First-principles data

- triclinic RuMo$_{2}$Te$_{4}$ (No. 2): r²SCAN+rVV10 shifted to the HSE06 gap refractive index at 589 nm (at 43° from a) 3.93, refractive index at 589 nm (at 46° from c) 4.30, refractive index at 589 nm (at 12° from b) 4.33